Computed values

1. R3m-phase InGaZnO4 doped on the In site at Sb/(Sb + In) = 11.1 at.% (1.4×10²¹ Sb atoms/cm³), periodically doped crystal, Ga and Zn segregated by layer, neutral dopants, cell held at the pristine r2SCAN size and shape, no spin-orbit interaction: HSE06 on r²SCAN geometries (remark: not checked against measurements) mean energy of the Sb p level in the conduction band (above the valence band edge) 6.49 eV, bottom of the Sb p level in the conduction band (above the valence band edge) 6.34 eV, top of the Sb p level in the conduction band (above the valence band edge) 6.63 eV, filling of the Sb p level in the conduction band 0.0 %, share on Sb of the Sb p level in the conduction band 41 %